Computed values

Within r2SCAN, Ga4 Mg1 Sr5 (space group P4/mmm, No. 123) is found to have a lightness in the CIE L*a*b* color space of 83, a color coordinate a* of -1, a CIE b* of 3 and a CIE 1976 a,b chroma of 3. Sc3MgAl12 (space group P4/mmm) was studied in r2SCAN, where its lightness in the CIE L*a*b* color space equals 86, its color coordinate a* equals -3, its CIE b* equals 1 and its CIE 1976 a,b chroma equals 3. Within r2SCAN, La2 Ni3 Si6 (space group Cmmm, No. 65) is found to have a lightness in the CIE L*a*b* color space of 74, a color coordinate a* of -1, a CIE b* of 1 and a CIE 1976 a,b chroma of 1. Within r2SCAN, Au2 Sc2 Zn1 (space group P4/mbm, No. 127) is found to have a lightness in the CIE L*a*b* color space of 78, a color coordinate a* of -3, a CIE b* of 3 and a CIE 1976 a,b chroma of 4. F8 In2 Ta1 (space group P-1, No. 2) was studied in r²SCAN+rVV10, where its lightness in the CIE L*a*b* color space equals 29, its color coordinate a* equals 2, its CIE b* equals -13 and its CIE 1976 a,b chroma equals 13. Within r2SCAN, Ga1 Zn5 (space group Amm2, No. 38) is found to have a lightness in the CIE L*a*b* color space of 92, a color coordinate a* of -2, a CIE b* of -3 and a CIE 1976 a,b chroma of 3. Ca5Ge2P (space group Pbam) was studied in r2SCAN, where its lightness in the CIE L*a*b* color space equals 71, its color coordinate a* equals -2, its CIE b* equals -1 and its CIE 1976 a,b chroma equals 2. Within r2SCAN, Al1 Ge1 Sc1 (space group Cmcm, No. 63) is found to have a lightness in the CIE L*a*b* color space of 78, a color coordinate a* of 0.00, a CIE b* of 2 and a CIE 1976 a,b chroma of 2.